Computed values

rocksalt ScBi
functional: r²SCAN+rVV10
energy of formation: -0.9 eV per atom